When a surface Ru atom (bonded to 9 Ru, and to F of the adsorbate; 1.2 Å below the adsorbate-free surface's top heavy atom; one of 2 alike) beside reacted XeF2 (split into Xe (on Ru) and 2 × F (on Ru)) on Ru(0001)-p(2×2)-O (θ = 1/4, hcp sites) (at a coverage of 0.99/nm²) is calculated with RPBE ΔSCF on r2SCAN+rVV10 geometries (remark: its lab check passed, but had no case like this; other products may be lower), the Ru 3d5/2 core-level binding energy relative to EF (calibrated against one experimental peak) is 280.06 eV and the ΔBE(Ru 3d5/2) vs. the substrate peak is 0.06 eV.